Calculated properties

Within rev-vdW-DF2, the Ir(CH3C(O)CHC(CH2)O)(C2H4)2 adsorbate on the Ir(100) slab (remark: a bond is so stretched that an adsorbate may be little more than its pieces) is found to have a minimum Ir-Ir bond length between adsorbate and surface of 2.62 Å, a nearest-neighbour C_ads–Ir_surf distance of 2.12 Å, a nearest-neighbour H_ads–Ir_surf distance of 1.83 Å, a nearest-neighbour O_ads–Ir_surf distance of 2.12 Å, a longest Ir–C bond in the adsorbed species of 2.18 Å and a r_max(C–C), adsorbate-internal bonds of 1.50 Å.